First-principles data

amorphous phase of In-Ga-Zn-O with 3:2:1 cation stoichiometry, 11 non-hydroxyl O atoms (those within 4 Å of the defect) at interstitial H (charge -1; as a hydroxyl; nearest metals Ga at 2.5 Å, Ga at 2.6 Å, Ga at 2.6 Å, In at 2.8 Å and In at 2.8 Å) by DFT-r2SCAN (remark: not checked against measurements; a learned potential made the glass; it may ionize in a larger cell; metals trap two of the electrons, and in HSE06 such forms are almost never as stable as charge +1; includes a lasting rearrangement of the glass; without the cell's charged background, about 0.2 eV higher per unit of positive charge) → average initial-state O 1s BE shift vs. the same atoms in the defect-free cell 0.10 eV
SnF4(001), reaction Sn* + 4 F* + SiBr4(g) → Sn vacancy + SnF3Br(g) + SiFBr3(g) at a top Sn atom (originally bonded to 6 F), 1.65 nm² cell by HSE06-D3(BJ)//r²SCAN+rVV10 (remark: r2SCAN+rVV10 missed its lab check on which materials etch) → energy change of the overall reaction per etched atom 2.93 eV
GaSb in F-43m, no. 216, under uniaxial strain perpendicular to (100), in-plane lattice parameters fixed by DFT-r2SCAN → E_strain at tensile strain ε = 18% 205.9 meV/atom, E_strain at tensile strain ε = 21% 269.4 meV/atom, E_strain at tensile strain ε = 24% 337.5 meV/atom, E_strain at tensile strain ε = 27% 408.6 meV/atom, E_strain at tensile strain ε = 30% 481.7 meV/atom, E_strain at tensile strain ε = 33% 555.9 meV/atom
the reaction Al(acac)(CH3)* → Al(CH3)* + acac* on Ru(10-11), acac: acetylacetonate by optB88-vdW//rev-vdW-DF2 (remark: this method puts whole depositions too far uphill) → reaction energy with each species adsorbed separately 0.47 eV